Calculated properties

With DFT (PBEsol), we obtain for the band of the bend of OH bonded to Al and Hf (one mode per cell) at the reacting site after the step Hf-O-H* + AlMe3 → Hf-O-AlMe2* + CH4 (earlier: HfCl4 binds at O-H and loses Cl as HCl, then H2O replaces the grafted group's Cl with OH, releasing HCl (three times)) on hydroxylated α-cristobalite SiO2(101) (single silanols, 4.9 OH/nm²) (slab model with a cell area of 1.6 nm²) (remark: not checked against measurements; the product may have lower forms) an IR intensity per cell with the field normal to the surface of 120 km/mol.